Q: What does PBEsol on HSE06 geometries give for the O-S pair (O_i–S_Ge) in Ge (charge state +1, total spin S = 1/2, near-C1 symmetry, experimental lattice constants)?
A: The net unpaired spin on all germanium atoms combined is 0.93 electrons, the net unpaired spin on all oxygen atoms combined is 0.01 electrons and the net unpaired spin on all sulfur atoms combined is 0.06 electrons.